Calculated properties

## alpha-quartz SiO2 in P3221, Al on Si's site next to Al on Si's site, charge -1, spin 1/2, about C1 symmetry, nucleus: O with 1 Si at 1.58 Å and 1 Al at 1.71 Å, 2.67 Å from the atom with the most spin
PBEsol on HSE06 geometries results
isotropic ¹⁷O hyperfine coupling a: -9.27 MHz
axial ¹⁷O hyperfine coupling b (A∥ = a + 2b): -15.5 MHz
quadrupole coupling eQVzz/h of ¹⁷O: -2.79 MHz
net spin on the atom (in its Voronoi cell): 0.098 electrons